Calculated properties

Calculations on a threefold-coordinated As with a dangling bond (bonded to three Ga) near the HfO₂/GaAs(110) interface (1.3 Å into the GaAs from interface 1, the upper (110) face of GaAs against HfO2, total charge +1, reaction: As-H + H on an anion → bare As + H2) with DFT (r2SCAN) (remark: one path at one site in one model; HSE06 and r2SCAN have different tops; only H's modes are counted; not checked against measurements) yield a change in forward barrier height due to zero-point energy, for hydrogen of -0.151 eV, a ZPE correction to the forward barrier (D) of -0.107 eV, a zero-point energy correction to the reverse barrier for hydrogen of -0.052 eV, a ΔE_ZPE,rev (D) of -0.037 eV, a ZPE correction to the reaction energy (H) of -0.099 eV and a zero-point energy contribution to ΔE of reaction, with deuterium of -0.070 eV.

Calculations on the band of the rock of CH3 bonded to N (mixed with the antisymmetric N-C stretch of CH3 bonded to N; the 3rd highest in wavenumber of 3 such; 6 modes per cell) at the reacting site after the step O-H* + Hf(NMe2)4 → O-Hf(NMe2)3* + HNMe2 on MgO(111) bearing 13.1 bridging OH per nm² (in-plane cell area of 0.9 nm²) with rev-vdW-DF2 (remark: such values missed their lab check in r2SCAN+rVV10; the product may have lower forms) yield an ω_harm (intensity-weighted mean) of 1046 cm⁻¹.

Calculations on near-interfacial oxygen vacancy in the HfO₂/GaN(0001) system (4.7 Å into amorphous HfO₂ from interface 2 (N face, (000-1), of GaN), site bonded to 3 Hf, E_F at the GaN VBM, relative to O₂ molecules) with DFT (r2SCAN) (remark: one site in one model; not checked against measurements) yield a defect formation energy in charge state +1 of 3.88 eV and a defect formation energy in charge state 0 of 6.55 eV.

With r²SCAN ΔSCF on HSE06 geometries, we obtain for an In atom (bonded to 4 O at 2.15 to 2.27 Å and 1 In at 2.82 Å; 2.2 Å from the defect's centre; 1.3 Å into the bixbyite In2O3 from the interface) at an O vacancy (charge 0; 0.1 Å into the amorphous Al2O3 from the interface) in a stack of amorphous-Al₂O₃/bixbyite-In₂O₃(001) stack (remark: atoms' shifts narrowly missed their lab check; one small model of the interface; includes a wider rearrangement of the stack) a XPS binding-energy shift of In 3d from the same atom's defect-free value of -0.37 eV.

With r²SCAN+rVV10, we obtain for rhenium adatom on a free-standing trigonal-prismatic (2H) MoS₂ monolayer (remark: the same atoms are lower as another defect; not checked against measurements) a binding energy of the free neutral atom to the sheet (positive if bound) of 2.11 eV.

Calculations on C on the O site paired with Ta on the Hf site (C_{O}–Ta_{Hf}) in ordered Hf₀.₅Zr₀.₅O₂ (space group Pc, monoclinic) (polar orthorhombic phase, Hf and Zr in alternate (001) planes, charge +3, at a 3-fold site of O, C1 symmetry, local vibrational mode: the only one) with HSE06 at r²SCAN's lattice (remark: its lab check passed, but had no case like this) yield a harmonic wavenumber of 999 cm⁻¹.

Calculations on interstitial O near the a-HfO₂/a-InGa₃Zn₂O₈ interface (1.0 Å into the amorphous InGa3Zn2O8 from interface 2, bonded to 1 Hf + 1 In + 2 O at charge +2, bonded to 2 Hf + 1 In at charge -2, Fermi level at the VBM of amorphous InGa3Zn2O8, against O2 molecules) with HISS (remark: one site in one model; not checked against measurements) yield a defect formation energy in charge state +1 of -1.01 eV and a defect formation energy in charge state 0 of 0.41 eV.

Calculations on MoO₂Cl₂* → MoOCl₂* + O* on I-precovered, Si-terminated tetragonal MoSi₂(112) (5.6 I/nm²) (in-plane cell area 1.24 nm²) with r²SCAN+rVV10//rev-vdW-DF2 (remark: the same calculation in rev-vdW-DF2 missed its lab check on clean surfaces' barriers; the surface itself rearranges; the layer rearranges into a higher form than its reference, and a lower one may exist; the search may have missed a lower arrangement of the layer) yield an activation energy from the adsorbed reactant of 0.50 eV, a transition-state energy referenced to the vapor-phase reactant of -1.64 eV and a change in apparent activation energy relative to the clean surface, both measured from the gas phase of 1.43 eV.

Calculations on an O atom (bonded to 3 In and 1 Ga; 2.88 Å from the defect) at interstitial H (charge +1; as a hydroxyl; nearest metals Ga at 2.4 Å, In at 2.6 Å, In at 2.7 Å, In at 2.8 Å and In at 3.1 Å) in amorphous In-Ga oxide (In:Ga = 3:1) with HSE06 on r²SCAN geometries (remark: such values missed their lab check; a learned potential made the glass; the sign means little, as η is near 1) yield an electric quadrupole coupling constant C_Q of the O-17 nucleus of -2.69 MHz.

Calculations on the clean (100) surface of cubic TaN after uptake of 1.3 H atoms/nm² (surface area of 0.77 nm² per cell) with rev-vdW-DF2//r²SCAN+rVV10 (remark: the starting surface has a lower form) yield a work function (WF) of 3.93 eV and a work function change relative to the unmodified surface of 0.42 eV.

Calculations on a 2-atom Mn cluster on β-Si₃N₄(10-10) with 4.5 NH₂ and 4.5 NH per nm² (without surface reaction) with r²SCAN+rVV10 (remark: this method missed its lab check; may include a change of the surface itself) yield a heaped or upright minus flat-lying energy difference of 0.14 eV.

Calculations on the Br interstitial (Brᵢ) in ruthenium aluminide (space group Pm-3m, cubic) (energetically preferred site, Br surrounded by 2 Al and 4 Ru, off-site Al host atoms, with respect to the isolated Br₂ molecule) with PBEsol on rescaled r²SCAN geometries (remark: not checked against measurements; the small cell strains the interstitial, raising its energy) yield a solution energy E_sol excluding zero-point energy of 6.57 eV and a ZPE-corrected solution energy (ZPE from r2SCAN) of 6.61 eV.

Calculations on a single W adatom on Ta(110) with Ni in a quarter of its top layer with DFT (PBEsol) (remark: the adatom is metastable, as it's lower once it enters or rearranges the surface; the added element's arrangement is assumed) yield an energy change on exchange with a surface atom of -1.316 eV.

Calculations on Sc/W co-doped orthorhombic Pbcn HfO₂ with 6.25% Sc and 3.12% W on the cation sites (unstressed, disorder represented by a single Hf₂₉Sc₂WO₆₄ quasirandom cell) with DFT-LDA (remark: not checked against measurements) yield a shortest axis of the pseudocubic unit cell of 4.867 Å, an intermediate axis length of the pseudocubic unit cell of 5.144 Å and a length of the longest pseudocubic cell edge of 5.645 Å.

With DFT (r2SCAN), we obtain for a freestanding nanowire (growth direction [110], diameter 0.84 nm) of ditantalum silicide (space group I4/mcm, tetragonal) (one 30-atom Ta₂₀Si₁₀ unit per period, alternative magnetic configuration with atomic moments totaling 1.12 μB, the largest 0.29 μB) (remark: partly reconstructed from the ideal cut; magnetic here, unlike the bulk, perhaps spuriously) a ΔE per 30-atom cell with respect to the magnetic configuration with moments of up to 0.19 μB totalling 0.87 μB of 0.004 eV.

Calculations on Al on Ga's site next to a vacancy of N in wurtzite GaN (space group P63mc) (net spin 1 μB at charge +2 and 0 μB at charge +1) with DFT (r2SCAN) (remark: one charge is never the lowest (negative U); the pair isn't bound at some charges; one charge would lose its carrier to a band; from an extrapolated curve; such values missed their lab check) yield a Franck–Condon relaxation energy in charge state +2 after a vertical transition from charge state +1 of 0.71 eV and a S_HR in charge state +2, from the geometry of charge state +1 of 27.

With transition-state theory on r²SCAN+rVV10, we obtain for the reaction Si3H8(g) → Si3H7* + H* (dissociative adsorption) at the two atoms of one dimer (bare Si and bare Si) on silicon (001)-2x1 passivated with chlorine except at the sites involved (in-plane supercell area of 2.36 nm²) (remark: this method missed its lab check on barriers) a log10(k/s⁻¹) from the adsorbed state at 800 °C of 11.1 and a log10(k/s⁻¹) from the adsorbed state at 1000 °C of 11.3.

Calculations on an O atom (bonded to 3 In and 1 Zn; 2.95 Å from the defect) at an O vacancy holding one H (charge +1; as H on metal; the missing O was bonded to 1 Ga and 3 Zn; nearest metals Ga at 1.8 Å, Zn at 2.1 Å, Zn at 2.4 Å, Zn at 2.5 Å and In at 3.2 Å) in a-In–Ga–Zn–O with cation ratio In:Ga:Zn = 3:2:1 with HSE06 on r²SCAN geometries (remark: such values missed their lab check; a learned potential made the glass; the sign means little, as η is near 1) yield an electric quadrupole coupling constant C_Q of the O-17 nucleus of 1.97 MHz.

Calculations on Si–Ge bond oxidation in SiH₂(GeH₃)-GeH₃ (SiGe cluster model) by aqueous H₂O₂ (extra explicit H2O: 6, etchant: 1 M, path: alternative to the lowest found, mechanism: one-step oxidation) with r²SCAN-D4/SMD//B3LYP-D4 (remark: this method missed its lab check; a structure keeps a stray imaginary mode; ωB97M-V's barriers for Ge and SiGe are far above those from measured etch rates) yield an activation free energy at 25 °C (largest rise from the reactants or any earlier minimum) of 87.1 kJ mol⁻¹.

With LC-ωPBE-D3(BJ)/SMD//B3LYP-D4, we obtain for Si–F bond cleavage in Si(OH)₃-F by OH⁻ in aqueous solution (with 1 more explicit water and 1 M etchant, adduct-forming associative path) (remark: this method missed its lab check; with so few waters the separated reactants lie too high, so the etchant seems too reactive) a Gibbs free energy of the reactant complex relative to the separated reactants at 25 °C of -36.5 kJ mol⁻¹, a G_rel of the Si–O bond-forming, H-transfer transition state TS1 (25 °C, zero at separated reactants) of 11.0 kJ mol⁻¹, a ΔG of the adduct intermediate with respect to the separate reactants at 25 °C of -47.3 kJ mol⁻¹, a ΔG of TS2 vs. separated reactants (Si–F cleavage, 25 °C) of -35.6 kJ mol⁻¹ and a Gibbs energy ΔG of the post-reactive complex relative to the reactants at infinite separation (25 °C) of -54.9 kJ mol⁻¹.

Calculations on W_5 on hydroxylated monoclinic HfO₂(-111), terminal OH density 2.3 nm⁻², bridging OH density 2.3 nm⁻² (lowest-energy non-flat-lying structure) with r²SCAN+rVV10 yield a min. d(W–W), intracluster of 2.37 Å, a closest contact with a surface O atom of 2.11 Å, a net atomic charge summed over the cluster, Bader method of 0.82 e, a cluster net spin magnetic moment from Hirshfeld analysis of 0.0 Bohr magnetons and a binding energy of the cluster to the surface, relative to the free cluster in the same frozen geometry (positive if bound) of 7.60 eV.

Calculations on a free-standing Hf₀.₅Zr₀.₅O₂ slab (parent phase: polar orthorhombic Pca21, orientation: (111), cation layers: 6) (polar axis c, Hf and Zr in alternate planes, with 1 × (OH⁻ added on the positive face and H⁺ added on the negative face), doped with 1 Ti for Hf per 45 Å² cell, dopants in the outermost cation layer at the polarization's negative face) with r²SCAN+rVV10 (remark: not checked against measurements) yield an energy of solution of rutile TiO₂ with formation of monoclinic HfO₂ of 0.090 eV per Ti.

With r²SCAN ΔSCF on r²SCAN+rVV10 geometries, we obtain for a surface Cu atom (bonded to 9 Cu, and to Co of the adsorbate; level with the adsorbate-free surface's top heavy atom; one of 3 alike) beside the adsorbed product of the step Co(C5H5)(CO)* → Co(C5H5)* + CO* (earlier: CoCp(CO)2 dissociates at its bond to CO) on pristine copper (111) substrate (coverage 1.14 × 10¹⁴ cm⁻²) (remark: its lab check passed, but had no case like this; may be in another magnetic state; the product may have lower forms) a Cu 2p3/2 binding energy (referenced to the Fermi level, calibrated to one measured line) of 932.61 eV, a copper 2p3/2 core-electron binding energy shift (ΔCEBE) from the same level in the substrate of -0.19 eV, an initial-state term of ΔE_B(Cu 2p3/2) relative to the substrate line of -0.06 eV and a screening component of the substrate-referenced copper 2p3/2 binding-energy shift of -0.13 eV.

With HSE06 on r²SCAN+rVV10 geometries, we obtain for polar orthorhombic Hf₀.₅Zr₀.₅O₂ (space group Pca2_1) with 6.25% of the cations replaced by Y and 6.25% by Ta ((001) epitaxial film, biaxial strain of -2%, alloy modelled by one Hf₁₄Zr₁₄Y₂Ta₂O₆₄ SQS, spatially uniform switching by oxygen transit through the metal planes, via Pbcm) a computed E_g (at the transition state) of 5.18 eV.

With r²SCAN ΔSCF, we obtain for a Ga atom (with a share of the trapped electrons; neighbours O at 1.89, 1.89 and 1.94 Å; nearest metal Ga at 2.39 Å; 2.52 Å from the defect) at an O vacancy (charge 0; the missing O was bonded to 3 Ga; nearest metals Ga at 1.6 Å, Ga at 2.5 Å, Zn at 2.6 Å, Ga at 2.6 Å and Ga at 3.3 Å) in a-In–Ga–Zn–O with cation ratio In:Ga:Zn = 1:3:2 (remark: not checked against measurements; a learned potential made the glass) a XPS chemical shift ΔE_b of the Ga 2p level relative to its mean in the defect-free film of -0.10 eV.

With hybrid DFT (HSE06), we obtain for Ge on Al's site next to N on O's site in alpha-Al2O3 (space group R-3c) (in its lowest form at each charge) (remark: the supercell may bias an open shell's anisotropy; not checked against measurements) a change in formation energy per unit tensile biaxial strain in the (001) plane for charge state +1 with the Fermi level at the valence band maximum of -28 meV/%, a lowest slope of formation energy vs. tensile strain among defect orientations, uniaxial stress along [100], charge +1, Fermi level at the valence band maximum of -30 meV/% and a maximum strain derivative of the defect formation energy over orientations, uniaxial tension along [100], charge state +1, Fermi level at the VBM of 1 meV/%.

With r²SCAN+rVV10//rev-vdW-DF2, we obtain for dissociation of adsorbed CH₂OH into CHOH* and H* on Al-terminated Ni₂Al₃(10-11) (remark: not checked against measurements) a surface reaction energy ΔE, each adsorbate in its own cell of 0.54 eV.

Calculations on an O atom (bonded to 4 In at 2.07 to 2.26 Å) in In-Zn-O in the amorphous phase (In:Zn at. ratio 1:1) (quenched, defect-free, sample ID 5) with r²SCAN with semicore states (remark: such values missed their lab check; a learned potential made the glass) yield an electric quadrupole coupling constant C_Q of the O-17 nucleus of -1.47 MHz.

Calculations on BAs (space group F-43m) (under a constant hydrostatic tension of 2 GPa, in shear on (111) along [11-2], other stresses relaxed, stress and strain counted from the hydrostatic state) with HSE06 on r²SCAN geometries (remark: on a coarse k-mesh that may miss the band edges) yield an E_g at the highest stress reached with r2SCAN of 0.00 eV.

With r²SCAN+rVV10, we obtain for an isolated slab with 5 metal-atom layers built from bulk P21/c ZrO₂ in the (111) orientation (3 HCl adsorbed on each surface per 49 Å² cell) (remark: not checked against measurements) an average bond length d_avg between surface OH and its 3 coordinating cations of 2.21 Å and a mean Bader charge of surface μ_3-OH of -0.68 e.

Calculations on the reaction SiH3Cl* → SiH3* + Cl* on Si-terminated CoSi2(111) precovered with 3.4 acac per nm² (1.49 nm² cell, acac: acetylacetonate) with optB88-vdW//rev-vdW-DF2 (remark: the same calculation in rev-vdW-DF2 missed its lab check on clean surfaces' barriers; the layer has a lower arrangement that the search missed; the surface itself rearranges; the layer rearranges into a higher form than its reference, and a lower one may exist; only an estimate, as no saddle converged; the clean surface's cell may differ in width; it binds differently on the clean surface) yield a change in apparent activation energy relative to the clean surface, both measured from the gas phase of -0.17 eV.

Calculations on Mn substituting for Ti at the (101) twin boundary in C54 TiSi2 (one solute atom per 0.80 nm², with a the shortest axis and c the longest) with DFT (PBEsol) (remark: not checked against measurements) yield a Rice-Wang strengthening energy per solute atom (positive = strengthening, negative = embrittling), solute in its most stable site on either fracture surface of -0.64 eV.